Computed values

| Formula | System | Method | Distance from the antimony centre to a ligand hydrogen atom [Å] | Distance from the antimony centre to a ligand carbon atom [Å] | Angle C-Sb-C [degrees] | Carbon–antimony–hydrogen angle [degrees] |
|---|---|---|---|---|---|---|
| gaseous SbH(tBu)2⁺ | doublet, cation of: bis(tert-butyl)hydridoantimony | ωB97X-D3(BJ) | 1.688 | 2.165 | 119 | 105 |